Within r2SCAN, Sr2PdAg3Sn4 [P-4m2] is found to have a nearest neighbours (Ag–Sn) of 2.71 Å, a nearest neighbours (Pd–Sn) of 2.71 Å and a nearest neighbours (Sr–Sn) of 3.58 Å.

Rb2Al2P2S9 [Pmn21] was studied in r2SCAN+rVV10, where its nearest neighbours (P–S) equals 1.96 Å, its nearest neighbours (Al–S) equals 2.19 Å and its nearest neighbours (Rb–S) equals 3.39 Å.